Calculated properties

When V₂P₃O₁₂ [P1̄, No. 2] is calculated with r2SCAN+U, the VB effective density of states at 300 K is 7.8e+20 per cm³, the energy offset ΔE to the next same-spin valence band is 0.12 eV and the energy spacing ΔE between the α- and β-spin valence-band tops is 1.02 eV.